Within RPBE ΔSCF on r2SCAN+rVV10 geometries, an O atom (in CH3O3S, which has no bond to the surface; bonded to S; accepting an H bond from N; one of 3 alike) of reacted MeSO3H (split into CH3O3S (with no bond to the surface) and H (on N)) on TiN(111) with a complete NH monolayer at the would-be N positions (surface concentration Γ = 1.08 nm⁻²) (remark: its lab check passed, but had no case like this; an idealized termination; other products may be lower; the hole is probably overscreened in this small cell) is found to have a core-level O 1s binding energy (from the Fermi level, calibrated to one measured line) of 531.39 eV.
A surface O atom (bonded to Mo of the adsorbate; 0.6 Å above the adsorbate-free surface's top heavy atom) beside intact adsorbed MoF6 on hydroxylated w-ZnO(0001) with a bridging OH coverage of 5.6 nm⁻² (surface concentration Γ = 0.92 nm⁻²) was studied in HSE06 ΔSCF on r2SCAN+rVV10 geometries (remark: its lab check passed, but had no case like this; the slab has an unscreened polarization field; partly dissociated, with a bond stretched by over 18%; the slab's own field lowers the top's lines by roughly 0.2 eV against the substrate's; a bond of the surface opens; less sure, as electrons probably drifted into a level that the hole pulls down), where its core-level O 1s binding energy (from the vacuum level of the adsorbate-free surface, calibrated to one measured line) equals 534.55 eV and its core-level O 1s binding-energy shift (relative to the substrate's own line) equals 1.44 eV.
Within HSE06 ΔSCF on r2SCAN+rVV10 geometries, a surface O atom (bonded to H and 2 Hf; donating an H bond to O; 0.5 Å below the adsorbate-free surface's top heavy atom) beside reacted acetic acid (split into C2H3O2 (on Hf) and H (on O)) on bare amorphous HfO$_2$ substrate (surface concentration Γ = 0.84 nm⁻²) (remark: its lab check passed, but had no case like this; one small patch, and a learned potential made the glass; other products may be lower) is found to have a core-level O 1s binding energy (from the vacuum level of the adsorbate-free surface, calibrated to one measured line) of 536.39 eV and a core-level O 1s binding-energy shift (relative to the substrate's own line) of 0.77 eV.
The mean line of the regular O atoms 3 to 5.5 Å from the metal in the amorphous HfO2 in a stack of amorphous HfO2 between TiN(111) electrodes with 5.2 more O per nm² was studied in r2SCAN ΔSCF (remark: one small model of the interface; the stack has a lower, rebuilt form; the oxide's binding energies are probably too high), where its core-level O 1s binding energy (from the Fermi level, calibrated to one measured line) equals 531.85 eV.
Within PBEsol ΔSCF on r2SCAN+rVV10 geometries, a surface O atom (bonded to H and Si, and to Ta of the adsorbate; donating an H bond to O; 0.1 Å above the adsorbate-free surface's top heavy atom) beside intact adsorbed TaI5 on α-cristobalite SiO$_2$(101) with 4.9 Q³ silanols/nm² (surface concentration Γ = 0.61 nm⁻²) (remark: its lab check passed, but had no case like this) is found to have a core-level O 1s binding energy (from the vacuum level of the adsorbate-free surface, calibrated to one measured line) of 539.08 eV and a core-level O 1s binding-energy shift (relative to the substrate's own line) of 1.13 eV.
A surface O atom (bonded to Ga, and to Si of the adsorbate; level with the adsorbate-free surface's top heavy atom) beside the adsorbed product of the step O-H* + SiH3(NiPr2) → O-SiH3* + HNiPr2 on GaN(0001), with OH on three in four of the top Ga atoms and H2O on the rest (coverage 0.95 per nm²) was studied in r2SCAN ΔSCF on r2SCAN+rVV10 geometries (remark: its lab check passed, but had no case like this; the slab has an unscreened polarization field; the surface is metastable, as it has a lower form; the slab's own field lowers the top's lines by roughly 0.2 eV against the substrate's; the product may have lower forms), where its core-level O 1s binding energy (from the vacuum level of the adsorbate-free surface, calibrated to one measured line) equals 535.61 eV.
A surface O atom (bonded to 2 Sn, and to Mo of the adsorbate; 0.2 Å above the adsorbate-free surface's top heavy atom) beside reacted MoF6 (split into F5Mo (on O and Sn) and F (on Sn)) on clean rutile SnO$_2$(110) (surface concentration Γ = 0.78 nm⁻²) was studied in PBEsol ΔSCF on r2SCAN+rVV10 geometries (remark: its lab check passed, but had no case like this; other products may be lower; less sure, as electrons probably drifted into a level that the hole pulls down), where its core-level O 1s binding energy (from the vacuum level of the adsorbate-free surface, calibrated to one measured line) equals 538.09 eV and its core-level O 1s binding-energy shift (relative to the substrate's own line) equals 1.26 eV.
A surface O atom (bonded to O and 4 La; 2.2 Å below the adsorbate-free surface's top heavy atom) beside reacted ClF3 (split into ClF (on La) and 2 × F (on La)) on clean h-La$_2$O$_3$(0001) surface (surface concentration Γ = 0.83 nm⁻²) was studied in HSE06 ΔSCF on r2SCAN+rVV10 geometries (remark: its lab check passed, but had no case like this; other products may be lower; a little less sure, as it converged slowly), where its core-level O 1s binding energy (from the vacuum level of the adsorbate-free surface, calibrated to one measured line) equals 536.24 eV.
Within r2SCAN ΔSCF on r2SCAN+rVV10 geometries, a surface O atom (bonded to 3 Cu, and to Al of the adsorbate; 0.4 Å below the adsorbate-free surface's top heavy atom) beside reacted AlMe2Cl (split into CH3AlCl (on Cu and O) and CH3O (with O from the slab, with no bond to the surface)) on clean Cu$_2$O(111) (surface concentration Γ = 0.81 nm⁻²) (remark: its lab check passed, but had no case like this; another termination may be more stable; the surface is metastable, as it has a lower form; other products may be lower) is found to have a core-level O 1s binding energy (from the vacuum level of the adsorbate-free surface, calibrated to one measured line) of 536.27 eV, a core-level O 1s binding-energy shift (relative to the substrate's own line) of 0.54 eV, an initial-state part of the O 1s shift (relative to the substrate's own line) of 0.01 eV and a final-state (screening) part of the O 1s shift (relative to the substrate's own line) of 0.53 eV.
Within r2SCAN ΔSCF on r2SCAN+rVV10 geometries, an O atom (in OH; bonded to H, and to Si of the surface; donating an H bond to N; one of 2 alike) of reacted H2O2 (split into 2 × OH (on Si)) on bare (0001) β-Si$_3$N$_4$ (surface concentration Γ = 0.67 nm⁻²) (remark: its lab check passed, but had no case like this; the surface is metastable, as it has a lower form; other products may be lower) is found to have a core-level O 1s binding energy (from the vacuum level of the adsorbate-free surface, calibrated to one measured line) of 536.53 eV.
Within HSE06 ΔSCF on r2SCAN+rVV10 geometries, a surface O atom (bonded to 3 Al; 3.7 Å below the adsorbate-free surface's top heavy atom) beside intact adsorbed AlMe2(OiPr) on a-Al$_2$O$_3$ (7.2 F/nm²) (surface concentration Γ = 0.90 nm⁻²) (remark: its lab check passed, but had no case like this; one small patch, and a learned potential made the glass; the surface is metastable, as it has a lower form; a bond of the surface opens) is found to have a core-level O 1s binding energy (from the vacuum level of the adsorbate-free surface, calibrated to one measured line) of 537.48 eV and a core-level O 1s binding-energy shift (relative to the substrate's own line) of -0.23 eV.
A surface O atom (bonded to 2 Zr, and to W of the adsorbate; 0.1 Å below the adsorbate-free surface's top heavy atom) beside the adsorbed product of the step WF5* → WF4* + F* (earlier: WF6 dissociates at its bond to F) on bare m-ZrO$_2$($\bar{1}$11) surface (surface concentration Γ = 0.75 nm⁻²) was studied in r2SCAN ΔSCF on r2SCAN+rVV10 geometries (remark: its lab check passed, but had no case like this; the product may have lower forms), where its core-level O 1s binding energy (from the vacuum level of the adsorbate-free surface, calibrated to one measured line) equals 536.36 eV, its core-level O 1s binding-energy shift (relative to the substrate's own line) equals 1.21 eV, its initial-state part of the O 1s shift (relative to the substrate's own line) equals 0.85 eV and its final-state (screening) part of the O 1s shift (relative to the substrate's own line) equals 0.36 eV.
Within r2SCAN ΔSCF on r2SCAN+rVV10 geometries, a surface O atom (bonded to 2 Ta, and to Al of the adsorbate; 1.9 Å below the adsorbate-free surface's top heavy atom) beside the adsorbed product of the step O-H* + AlCl3 → O-AlCl2* + HCl on amorphous Ta2O5 with 4.7 OH per nm² (coverage 0.79 per nm²) (remark: its lab check passed, but had no case like this; one small patch, and a learned potential made the glass; the surface is metastable, as it has a lower form; the product may have lower forms) is found to have a core-level O 1s binding energy (from the vacuum level of the adsorbate-free surface, calibrated to one measured line) of 535.23 eV, a core-level O 1s binding-energy shift (relative to the substrate's own line) of 0.00 eV, an initial-state part of the O 1s shift (relative to the substrate's own line) of -0.40 eV and a final-state (screening) part of the O 1s shift (relative to the substrate's own line) of 0.40 eV.
Within RPBE ΔSCF on r2SCAN+rVV10 geometries, an O atom (bonded to C and Ge, and to Cu of the surface; O-C 1.42 Å, O-Ge 2.03 Å, O-surface Cu 1.99 Å; one of 2 alike) of intact adsorbed Ge(OMe)4 on adsorbate-free Cu(111) (surface concentration Γ = 1.14 nm⁻²) (remark: its lab check passed, but had no case like this; at best metastable, as a reacted form is lower) is found to have a core-level O 1s binding energy (from the Fermi level, calibrated to one measured line) of 530.38 eV.
Within r2SCAN ΔSCF on r2SCAN+rVV10 geometries, an O atom (bonded to C; one of 2 alike) of intact adsorbed dicobalt hexacarbonyl tert-butylacetylene on clean, distorted cubic TaN(100) surface (surface concentration Γ = 0.65 nm⁻²) (remark: its lab check passed, but had no case like this; the thin slab distorts; the surface is metastable, as it has a lower form; a lower magnetic state wasn't used; partly dissociated, with a bond stretched by over 18%; the slab is probably too thin, so it may be 0.4 eV off; a charge-transfer final state, so the main line may lie higher) is found to have a core-level O 1s binding energy (from the Fermi level, calibrated to one measured line) of 532.74 eV.
A surface O atom (bonded to Ga, and to Si of the adsorbate; 0.1 Å below the adsorbate-free surface's top heavy atom) beside the adsorbed product of the step O-H* + SiH3(NiPr2) → O-SiH3* + HNiPr2 on GaAs(110) with coadsorbed OH and H, one on each first-layer Ga and As atom, respectively (surface concentration Γ = 0.74 nm⁻²) was studied in HSE06 ΔSCF on r2SCAN+rVV10 geometries (remark: its lab check passed, but had no case like this; the surface is metastable, as it has a lower form; the product may have lower forms), where its core-level O 1s binding energy (from the vacuum level of the adsorbate-free surface, calibrated to one measured line) equals 535.35 eV.
Within PBEsol ΔSCF on r2SCAN geometries, an O atom (bonded to 3 Hf at 2.06 to 2.17 Å and 1 Mg at 2.28 Å; bonded to the added Mg; 4.4 Å into the monoclinic HfO2(010) from the electrode's outer plane) at Mg on Hf's site (3.2 Å into the monoclinic HfO2(010) from the electrode's outer plane) in a stack of Mo(110)/m-HfO$_2$(010)/Mo(110) MIM structure with 5.6 added oxygen atoms per nm² (remark: atoms' shifts narrowly missed their lab check; one small model of the interface; the oxide's binding energies are probably too high) is found to have a core-level O 1s binding energy (from the Fermi level, calibrated to one measured line) of 530.85 eV.
A surface O atom (bonded to 3 In; accepting an H bond from N; 0.5 Å below the adsorbate-free surface's top heavy atom) beside reacted Hf(NMe2)4 (turned into C8H25HfN4 (with H from the slab, on In and O)) on hydroxylated bixbyite In$_2$O$_3$(111) surface with 3.4 bridging OH groups per nm² (surface concentration Γ = 0.56 nm⁻²) was studied in HSE06 ΔSCF on r2SCAN+rVV10 geometries (remark: its lab check passed, but had no case like this; other products may be lower), where its core-level O 1s binding energy (from the vacuum level of the adsorbate-free surface, calibrated to one measured line) equals 533.48 eV and its core-level O 1s binding-energy shift (relative to the substrate's own line) equals -0.35 eV.
A surface O atom (bonded to Ti, and to Zr of the adsorbate; 0.5 Å below the adsorbate-free surface's top heavy atom) beside the adsorbed product of the step O-H* + ZrCl4 → O-ZrCl3* + HCl on (001)-oriented anatase TiO$_2$ after surface hydroxylation (4.7 × 10¹⁴ terminal OH groups/cm²) (surface concentration Γ = 0.78 nm⁻²) was studied in PBEsol ΔSCF on r2SCAN+rVV10 geometries (remark: its lab check passed, but had no case like this; the real surface's full reconstruction is left out; the product may have lower forms), where its core-level O 1s binding energy (from the vacuum level of the adsorbate-free surface, calibrated to one measured line) equals 535.80 eV and its core-level O 1s binding-energy shift (relative to the substrate's own line) equals 0.12 eV.